LAK predicts that a cubic SnO2(001) slab [Fd-3m] (6.7 Å thick film) has an electron affinity of 4.85 eV. In experiments on SnO2 (P42/mnm), the electron affinity is 4.8 eV.